Computed values

CoPtSi2 (Pm, No. 6) by DFT-PBEsol => unit-cell edge length a 5.247 Å, cell parameter along the b axis 3.397 Å, unit-cell edge length c 11.76 Å, crystal density 9.830 g cm⁻³, mean nearest-neighbor separation 2.304 Å, conventional-cell β 90.27 degrees
Ga2SeS (P3m1) by PBE+D3(BJ) => theoretical band-gap energy 1.04 eV